First-principles data

PBE+U run on Pb3Cu8EuSr2 (No. 58) finished: net spin moment = 0.5 μB/atom
PBE run on MoMnSr2O6 (No. 225), at p = 4.5 GPa (remark: doubtful) finished: net spin moment = 0.1 μB/atom
PBE+D3(BJ) run on VSSe (No. 156) (remark: doubtful) finished: net spin moment = 0.1 μB/atom
r2SCAN run on LiNi (Pm-3m), on the lattice of LiAu finished: net spin moment = 0.3 μB/atom
LAK run on CaCu5-type LaCo5 (P6/mmm) finished: net spin moment = 1.4 μB/atom [measured: saturation moment per atom 1.22 μB]
LDA run on Au2Ti (No. 139), -0.8% (001) biaxial strain finished: net spin moment = 0.0 μB/atom
LDA run on FeBr3 (R-3), +2.4% biaxial strain in the (0001) plane finished: net spin moment = 0.0 μB/atom
PBEsol run on NbRuPb2O6 (No. 124) finished: net spin moment = 0.1 μB/atom
PBEsol run on siderite (FeCO3), +1.5% uniaxial strain parallel to [1-100] finished: net spin moment = 0.8 μB/atom
PBE+D3(BJ) run on VMoS4 (No. 187), +1% (0001) biaxial strain, out-of-plane dimension fixed finished: net spin moment = 0.1 μB/atom
PW91 run on NiFeO2 (No. 227) (remark: not the ground state) finished: net spin moment = 1.0 μB/atom
WC run on ReMoSe4 (No. 187) finished: net spin moment = 0.0 μB/atom
LDA run on Fe2Mn2N (No. 65), -1.5% uniaxial strain parallel to [001] finished: net spin moment = 1.6 μB/atom
PBEsol run on VTiPb2S6 (No. 25) finished: net spin moment = 0.1 μB/atom
PBE run on EuAg5 (P6/mmm), +1% biaxial strain in the (0001) plane, other dimensions held finished: net spin moment = 1.2 μB/atom
PBEsol run on FeCoPdCu (Pmmm) finished: net spin moment = 1.2 μB/atom
PBEsol run on Al10WTi (No. 149) finished: net spin moment = 0.0 μB/atom
PBE+U run on Mn2CaSr3O6 (No. 8) finished: net spin moment = 0.7 μB/atom
BLYP run on SnIn2CuO6 (No. 187) finished: net spin moment = 0.0 μB/atom
PBEsol run on FeCrNb2 (No. 123) finished: net spin moment = 0.1 μB/atom
PBE+U run on RbV3O8 (P21/m) finished: net spin moment = 0.0 μB/atom
WC run on FeAgO2 (No. 166) finished: net spin moment = 0.3 μB/atom
PBEsol+U run on Al2Au2EuK (No. 8) finished: net spin moment = 1.2 μB/atom
HSE06@PBE run on Al2MoKF6 (No. 225) finished: net spin moment = 0.3 μB/atom